Formula	Symmetry	Method	Result
GdCsTeSe	P6$_3$mc, hexagonal	r2SCAN+rVV10	density-of-states mass of conduction electrons 0.97 m_e; effective density of states in the conduction band at 300 K 2.4e+19 cm⁻³; E(next same-spin CB) − E(lowest CB) 0.00 eV; m$_h$ 0.87 m_e; m$_h$* (DOS) 2.9 m_e; valence-band effective DOS at 300 K 1.2e+20 cm⁻³
BeCaKCl$_5$	C2/c, monoclinic	r2SCAN+rVV10	density-of-states mass of conduction electrons 0.60 m_e; effective density of states in the conduction band at 300 K 1.2e+19 cm⁻³; energy separation between the two lowest conduction bands 0.13 eV; m$_h$ 6.0 m_e; m$_h$* (DOS) 9.1 m_e; valence-band effective DOS at 300 K 6.8e+20 cm⁻³
Mo$_2$MgO$_5$	Cmcm, orthorhombic	r2SCAN+U	density-of-states mass of conduction electrons 6.5 m_e; effective density of states in the conduction band at 300 K 4.2e+20 cm⁻³; E(next same-spin CB) − E(lowest CB) 0.00 eV; m$_h$ 4.8 m_e; m$_h$* (DOS) 7.3 m_e; valence-band effective DOS at 300 K 5e+20 cm⁻³
CrIn$_3$Tl$_3$Br$_8$	C2/m, monoclinic	r2SCAN+U+rVV10	density-of-states mass of conduction electrons 9.6 m_e; effective density of states in the conduction band at 300 K 7.4e+20 cm⁻³; E(next same-spin CB) − E(lowest CB) 0.44 eV; m$_h$ 0.51 m_e; m$_h$* (DOS) 0.61 m_e; valence-band effective DOS at 300 K 1.2e+19 cm⁻³
NaLuRuH6	F-43m	r2SCAN meta-GGA	density-of-states mass of conduction electrons 1.4 m_e; effective density of states in the conduction band at 300 K 4e+19 cm⁻³; energy separation between the two lowest conduction bands 1.68 eV; m$_h$ 15 m_e; m$_h$* (DOS) 35 m_e; valence-band effective DOS at 300 K 5.3e+21 cm⁻³
TlCrS$_2$O$_8$	P$\bar{3}$, trigonal	r2SCAN+U	density-of-states mass of conduction electrons 20 m_e; effective density of states in the conduction band at 300 K 2.2e+21 cm⁻³; E(next same-spin CB) − E(lowest CB) 0.00 eV; separation between the spin-up and spin-down conduction band minima 0.81 eV; m$_h$ 13 m_e; m$_h$* (DOS) 14 m_e
barium sulfite	P2$_1$/m, monoclinic	r2SCAN meta-GGA	density-of-states mass of conduction electrons 1.7 m_e; effective density of states in the conduction band at 300 K 5.5e+19 cm⁻³; energy separation between the two lowest conduction bands 0.00 eV; m$_h$ 2.4 m_e; m$_h$* (DOS) 4.2 m_e; valence-band effective DOS at 300 K 2.1e+20 cm⁻³
RbLi2TeI	I4mm	r2SCAN+rVV10	density-of-states mass of conduction electrons 0.35 m_e; effective density of states in the conduction band at 300 K 5.2e+18 cm⁻³; energy separation between the two lowest conduction bands 0.88 eV; m$_h$ 1.2 m_e; m$_h$* (DOS) 6.5 m_e; valence-band effective DOS at 300 K 4.2e+20 cm⁻³